Computed values

With PBEsol on HSE06 geometries, we obtain for the Si-vacancy pair (Si_La–Vac_O) in A-type La₂O₃ (charge 0, spin 1/2, on the O site with 4 La at a mean 2.39 Å, about Cs symmetry, nucleus: La with 6 O at 2.38 to 2.76 Å, with the most spin, mean of 2 alike) (remark: hardly checked against measurements for such a metal; this charge is never the stable one; the orbital term is left out, and may be large; the isotropic part lacks core polarization) a ¹³⁹La Fermi contact hyperfine coupling of 104 MHz and an anisotropic ¹³⁹La hyperfine coupling constant b (A∥ = a + 2b) of 15.5 MHz.